First-principles data

compound; space group; method; plasma frequency [eV]; rms Fermi velocity [×10⁵ m/s]; resistivity times mean free path [×10⁻¹⁶ Ω m²]; lowest plasma frequency [eV]; highest plasma frequency [eV]; resistivity times mean free path along best axis [×10⁻¹⁶ Ω m²]
La2RhPt4Ga3; P-4m2; r2SCAN meta-GGA; 2.95; 3.02; 18.7; 2.51; 3.15; 16.8
Fe2RhPd2; C2/m, No. 12; r2SCAN meta-GGA; 5.21; 4.95; 11.5; 4.97; 5.42; 9.76